First-principles data

(111) intrinsic stacking fault in a zinc-blende Ga0.5In0.5As random alloy, segregation not included
functional: DFT (r2SCAN)
remark: this method missed its lab check
stacking fault energy (SFE): 36.2 mJ/m²